Ge4 S1 Se3 in No. 2, Y-on-Ge substitution, an ordered alloy, on the 2i site with 1 S + 2 Se neighbours at a mean 2.53 Å; HSE; nearest-neighbour Y–S distance, charge state +1: 2.74 Å; yttrium displacement from the lattice site in the +1 charge state: 0.46 Å